Simulation summary

compound & space group & case & functional & remark & surface energy σ [J m-2] \\
\hline
In3NiPd(11-20) & No. 164 & 8.9 Å slab & MACE-MPA-0 (machine-learned potential) & - & 0.8 \\
IrRh3(110) & No. 47 & 6.6 Å slab & LDA & doubtful: it includes the strain energy of another functional's geometry & 2.7 \\
BiCa2LaO6(11-20) & No. 148 & 12.0 Å slab & r²SCAN+D3(BJ)-ATM & - & 1.1 \\
Au2Pt7(0001) & No. 162 & 6.9 Å slab & PBEsol & - & 1.8 \\
Sc5Fe & C2/m & (100) surface, 10.2 Å film & HSE06 & doubtful: it includes the strain energy of another functional's geometry & 1.1 \\
Ge2HfO6Ti(11-20) & No. 160 & 11.2 Å slab & MACE-MPA-0 (machine-learned potential) & - & 0.6 \\
FeNiPd(100) & No. 107 & 5.2 Å slab & HSE06 & doubtful: it includes the strain energy of another functional's geometry & 1.6 \\
N2Sc2Zr(11-20) & No. 166 & 8.0 Å slab & HSEsol & doubtful: it includes the strain energy of another functional's geometry & 2.3 \\
K2MnGeF6 & R-3 & (10-10) surface, 5.2 Å film & PBEsol+U & doubtful: it includes the strain energy of another functional's geometry & 0.4 \\
AlCo2Ge2(0001) & No. 164 & 4.7 Å slab & r²SCAN & - & 1.0 \\
Pb3Sn2SeTe4 & I4/mmm & (100) surface, 8.9 Å film & PET-OMAD-S (machine-learned potential) & - & 0.3 \\
Au5In2 & C2/c & (110) surface, 9.6 Å film & r²SCAN & doubtful: it includes the strain energy of another functional's geometry & 0.6 \\